Crystal, Symmetry, Case, Method, Remark, Highest stable charge q [e], Lowest value of q among the stable charge states [e]
GaAl3P4, P-43m, "Sr on Ga's site, an ordered alloy", DD-RSH-CAM, this method missed its lab check, 1, -1